{"formula": "Zn at the bcc Mo Σ5 (310)[001] symmetric tilt GB", "case": "one impurity atom per 0.78 nm²", "xc": "DFT-r2SCAN", "remark": "not checked against measurements", "E(solute at its most stable site on either fracture surface) − E(solute on a substitutional site in bulk Mo) [eV]": -1.75}
{"formula": "B-tantala", "sg": "C2/c, no. 15", "case": "interstitial Ag", "xc": "DFT-r2SCAN", "Bader charge of the Ag atom in charge state +5 [e]": 1.55, "Bader charge of the Ag atom in charge state +4 [e]": 1.38, "Bader charge of the Ag atom in charge state +2 [e]": 0.99, "Bader charge of the Ag atom in charge state +1 [e]": 0.68}
{"formula": "free-standing HfO2 slab (parent phase: polar orthorhombic Pca21, orientation: (010), cation layers: 4)", "case": "polar c axis, 2 O replaced with F (2 F per O) on each face of a 26 Å² surface cell", "xc": "r²SCAN+rVV10", "remark": "not checked against measurements; it may have no barrier to the lower form; only metastable", "interlayer spacing between cation layers 1 and 2 (numbered from the surface with the higher vacuum level) [Å]": 2.308, "interlayer spacing between cation layers 2 and 3 (numbered from the surface with the higher vacuum level) [Å]": 2.660, "interlayer spacing between cation layers 3 and 4 (numbered from the surface with the higher vacuum level) [Å]": 2.535}
{"formula": "the gas-phase reaction GeMe3(NH2) → GeMe3 + NH2", "xc": "PBE0-D3(BJ)", "remark": "not checked against measurements", "bond strength as the dissociation enthalpy at T = 298 K [kJ mol⁻¹]": 359.3, "entropy change of the reaction at 298 K and 1 bar [J/(mol K)]": 155}